compound & functional & remark & result \\
\hline
YSn$_{3}$ contact on AlGaSb$_{2}$(001) & r2SCAN with HSE06 band edges & this method failed its lab check & Φ$_{Bn}$ 0.18 eV; Φ$_{Bp}$ 0.67 eV \\
I4/mcm Pt3Ge(101) on Cmcm Ca3VN3(010) & r2SCAN+rVV10 with HSE06 band edges & this method failed a lab check: a barrier's change between two metals on one substrate & Φ$_{Bn}$ 1.22 eV; Φ$_{Bp}$ 0.68 eV \\
Ru$_{2}$Si contact on Si(001), with segregated N & r2SCAN with HSE06 band edges & this method failed its lab check & Φ$_{Bn}$ 0.80 eV; Φ$_{Bp}$ 0.32 eV \\
Pnma MoGe$_{2}$(101)/Fd$\bar{3}$m Gd$_{2}$Ti$_{2}$O$_{7}$(110) Schottky contact & r2SCAN+rVV10 with HSE06 band edges & this method failed a lab check: a barrier's change between two metals on one substrate; 4f levels left out & Φ$_{Bn}$ 0.96 eV; Φ$_{Bp}$ 3.53 eV \\
Cr(110) on top of corundum-type Ga$_{2}$O$_{3}$(0001) & r2SCAN+rVV10 with HSE06 band edges & - & Φ$_{Bn}$ 1.25 eV \\
I4/mmm TiH2(101) on Cmce Ba2PdF6(111) & r2SCAN+rVV10 with HSE06 band edges & this method failed a lab check: a barrier's change between two metals on one substrate & Φ$_{Bn}$ 1.37 eV; Φ$_{Bp}$ 2.66 eV \\
Au(111) on YTaO4(−111) (M′-fergusonite structure) & r2SCAN+rVV10 with HSE06 band edges & - & Φ$_{Bn}$ 2.42 eV \\
Cu$_{3}$Au(111) on top of BaSO$_{4}$(100) & r2SCAN+rVV10 with HSE06 band edges & - & Φ$_{Bn}$ 3.56 eV \\
Al$_{3}$Sc(111) on top of NaF(001) & r2SCAN+rVV10 with HSE06 band edges & - & Φ$_{Bn}$ 2.89 eV \\
Fm$\bar{3}$m Ni(110)/F$\bar{4}$3m CdSe(110) Schottky contact & r2SCAN+rVV10 with HSE06 band edges & this method failed a lab check: a barrier's change between two metals on one substrate & Φ$_{Bn}$ -0.27 eV; Φ$_{Bp}$ 1.66 eV \\
HfMo$_{2}$ contact on 4H-SiC(0001) & r2SCAN with HSE06 band edges & this method failed its lab check & Φ$_{Bn}$ 0.99 eV; Φ$_{Bp}$ 2.15 eV \\
YPt2 on ZnO(000-1) & r2SCAN with HSE06 band edges & this method failed its lab check & Φ$_{Bn}$ -0.09 eV; Φ$_{Bp}$ 2.59 eV \\
P$\bar{6}$m2 MoP(10$\bar{1}$0)/P2$_{1}$/m ZrSe$_{3}$(001) Schottky contact & r2SCAN+rVV10 with HSE06 band edges & this method failed a lab check: a barrier's change between two metals on one substrate & Φ$_{Bn}$ 0.41 eV; Φ$_{Bp}$ 0.54 eV \\
film of a-Al$_{2}$Sr$_{2}$O$_{5}$ on ML WS$_{2}$ & r2SCAN with hybrid band edges & a learned potential made the glass; this method failed its lab check & conduction-edge offset (Al$_{2}$Sr$_{2}$O$_{5}$ relative to WS$_{2}$) 3.237 eV; valence-edge offset (barrier for holes) 0.817 eV \\
P63/mmc Ta2GaC(0001) on P63/mmc MoTe2(0001) & r2SCAN+rVV10 with HSE06 band edges & this method failed a lab check: a barrier's change between two metals on one substrate & Φ$_{Bn}$ 0.45 eV; Φ$_{Bp}$ 0.76 eV \\
Pm$\bar{3}$m Ni$_{3}$Si(100)/P4$_{2}$/nmc ZrO$_{2}$(001) Schottky contact & r2SCAN+rVV10 with HSE06 band edges & this method failed a lab check: a barrier's change between two metals on one substrate & Φ$_{Bn}$ 1.37 eV; Φ$_{Bp}$ 4.33 eV \\
HfB$_{2}$ contact on AlP(001) & r2SCAN with HSE06 band edges & this method failed a lab check: a barrier's change between two contacts on one III–V crystal; this method failed a lab check: a barrier's change between two nitrides or other such compounds on Si or Ge & Φ$_{Bn}$ 0.53 eV; Φ$_{Bp}$ 1.72 eV \\
P$\bar{3}$m1 Ta$_{2}$C(01$\bar{1}$1)/Pnma SrHfO$_{3}$(010) Schottky contact & r2SCAN+rVV10 with HSE06 band edges & this method failed a lab check: a barrier's change between two metals on one substrate & Φ$_{Bn}$ 1.60 eV; Φ$_{Bp}$ 4.14 eV \\
Fm$\bar{3}$m Ag(111)/P3$_{1}$21 Te(10$\bar{1}$0) Schottky contact & r2SCAN+rVV10 with HSE06 band edges & this method failed a lab check: a barrier's change between two metals on one substrate & Φ$_{Bn}$ 0.13 eV; Φ$_{Bp}$ 0.28 eV \\
Ni$_{3}$Si contact on Si(110), with segregated Sb & r2SCAN with HSE06 band edges & this method failed its lab check & Φ$_{Bn}$ 0.40 eV; Φ$_{Bp}$ 0.72 eV \\
amorphous Si0.6Ge0.4O2 on GaN & r2SCAN with hybrid band edges & a learned potential made the glass; this method failed a lab check: barrier for electrons & conduction-edge offset (Si$_{0.6}$Ge$_{0.4}$O$_{2}$ relative to GaN) 2.502 eV \\
P$\bar{3}$m1 TiTe$_{2}$(0001)/F$\bar{4}$3m AlP(110) Schottky contact & r2SCAN+rVV10 with HSE06 band edges & this method failed a lab check: a barrier's change between two metals on one substrate & Φ$_{Bn}$ 1.06 eV; Φ$_{Bp}$ 1.20 eV \\
Rh(001) on La2O3(0001) (A-type sesquioxide structure) & r2SCAN+rVV10 with HSE06 band edges & - & Φ$_{Bn}$ 2.40 eV \\
P6/mmm YSi$_{2}$(11$\bar{2}$0)/Pnma YF$_{3}$(101) Schottky contact & r2SCAN+rVV10 with HSE06 band edges & this method failed a lab check: a barrier's change between two metals on one substrate & Φ$_{Bn}$ 2.55 eV; Φ$_{Bp}$ 7.76 eV \\